Sc<sub>2</sub>SeS<sub>2</sub> [C2/m] | diffusion Monte Carlo on cohesion (with LDA's fixed nodes) | DMC cohesive energy 5.28 eV/atom
Cs<sub>2</sub>RbFe<sub>2</sub>GaO<sub>6</sub> [P2<sub>1</sub>] | r2SCAN | V/N 18 Å³ per atom
BaMnO<sub>2</sub> [C2/c] | r2SCAN | D<sub>calc</sub> 5.76 g/cm3 | signed distance to the hull of all other phases (positive above) 25 meV per atom | energy of cohesion 5.14 eV/atom
LaVAl2 [Pmmn] | r2SCAN | formation enthalpy -0.4 eV/atom
NaCaGd<sub>2</sub>Y<sub>3</sub>O<sub>5</sub>Br<sub>2</sub>Cl<sub>4</sub> [Cm] | HSE06 | V/N 22 Å³ per atom
Co<sub>4</sub>Si<sub>7</sub>(01-18) [R-3m], no spin | r2SCAN | work function Φ 4.8 eV
Ba2CaCoFe2F14 [C2/c] | r²SCAN+U (remark: the magnetic order is undecided) | maximum magnetic moment on an individual atom 4.05 μB | magnetization 0.30 T | energy change from FM to the most stable non-FM ordering -17 meV per magnetic atom
Ni<sub>3</sub>AlSn [P2<sub>1</sub>/c] | r2SCAN | D<sub>calc</sub> 8.13 g/cm3 | signed distance to the hull of all other phases (positive above) 44 meV per atom | energy of cohesion 4.52 eV/atom | electronic DOS g(E<sub>F</sub>) 0.51 per eV per atom
Ti4C [Cmce] | r2SCAN | D<sub>calc</sub> 4.47 g/cm3 | signed distance to the hull of all other phases (positive above) 80 meV per atom | energy of cohesion 5.64 eV/atom | electronic DOS g(E<sub>F</sub>) 0.60 per eV per atom
Ta<sub>4</sub>Mo<sub>8</sub>Ga<sub>3</sub>AlB<sub>16</sub> [Pmmm] | r2SCAN | D<sub>calc</sub> 9.55 g/cm3 | signed distance to the hull of all other phases (positive above) 45 meV per atom | energy of cohesion 6.39 eV/atom | electronic DOS g(E<sub>F</sub>) 0.26 per eV per atom
KIrO4 [I41/a] | r2SCAN | calculated lowest direct bandgap 1.07 eV
LaMoO<sub>4</sub> [P4/nmm] | r²SCAN+U | maximum magnetic moment on an individual atom 0.39 μB | magnetization 0.00 T | energy change from FM to the most stable non-FM ordering -53 meV per magnetic atom